Simulation summary

Compound & Space group & System & Method & Result \\
\hline
cubic GaLiO8Rh4 & F-43m, #216 & for T = 300 K & r2SCAN meta-GGA & lattice contribution to the thermal conductivity 56 W/(m·K); phonon thermal conductivity of the isotopically pure crystal 57 W/(m·K); κ_L at 100 nm grain size 18 W/(m·K); lattice thermal diffusivity 20 mm²/s; volumetric specific heat at constant volume 2.79 MJ/(m³ K); heat-capacity-weighted anharmonic phonon linewidth as a percentage of frequency 0.84 \\
CuAuIn2S4 & Fmm2 & at 300 K & r2SCAN meta-GGA & lattice contribution to the thermal conductivity parallel to a 4.6 W/(m·K); lattice contribution to the b-axis thermal conductivity 2.2 W/(m·K); lattice thermal conductivity along the c axis 1.7 W/(m·K) \\